Within HSEsol, MnFe6Ga6 in Immm is found to have an average DOS within approximately ±0.4 eV of the Fermi level of 0.288 states/eV per atom, a spin polarization P close to the Fermi level of -42.53 % and a max. atomic spin moment ms of 4.122 μB.
Within optB86b-vdW, Re substituting for Mo (14-fold site) in Ta2Mo3 in I4/mmm (1 in 15) is found to have an average DOS within approximately ±0.4 eV of the Fermi level of 0.518 states/eV per atom.
Ta substituting for Ti in Zr3Ti3GeSi2 in P31m (1 in 9) was studied in GGA-PBEsol, where its average DOS within approximately ±0.4 eV of the Fermi level equals 0.686 states/eV per atom.
Within GGA-PBEsol, a V_N⁰ center (next to 3 Hf and 3 Sc) in Sc2InHf2N5 in C2/m (supercell size: 30 atoms) is found to have an average DOS within approximately ±0.4 eV of the Fermi level of 0.267 states/eV per atom.
Within r²SCAN, La2Pd5Ge2 in P4/mmm is found to have an average DOS within approximately ±0.4 eV of the Fermi level of 0.451 states/eV per atom.
A neutral C interstitial in Rh2ZnIn5 in P42/m (32-atom cell) was studied in r2SCAN+D3(BJ)-ATM+SOC, where its average DOS within approximately ±0.4 eV of the Fermi level equals 0.277 states/eV per atom.
Within mBEEF, MoAl5 in P6322 is found to have an average DOS within approximately ±0.4 eV of the Fermi level of 0.191 states/eV per atom.
An Ag_Pd center (next to 4 Cu, 4 Mg and 6 Pd) in Mg4Pd5Cu in P4/mmm (substituted fraction x = 1/20) was studied in r2SCAN+D3(BJ)-ATM, where its average DOS within approximately ±0.4 eV of the Fermi level equals 0.289 states/eV per atom.
Within MVS, a Si_i⁰ center in CaZn4Si3 in P4/mmm (supercell size: 32 atoms) is found to have an average DOS within approximately ±0.4 eV of the Fermi level of 0.183 states/eV per atom.
A Si_Se center (next to 2 Cu and 2 Ge) in orthorhombic Cu2GeSe3 (substituted fraction x = 1/15) was studied in HSE, where its average DOS within approximately ±0.4 eV of the Fermi level equals 0.150 states/eV per atom.
A Pb_Sn center in TiPt6Sn in P4/mmm (substituted fraction x = 1/4) was studied in r2SCAN+SOC, where its average DOS within approximately ±0.4 eV of the Fermi level equals 0.404 states/eV per atom.
Bi substituting for Zr in MgZr3N in Pm-3m (1 in 24) was studied in r²SCAN, where its average DOS within approximately ±0.4 eV of the Fermi level equals 0.589 states/eV per atom.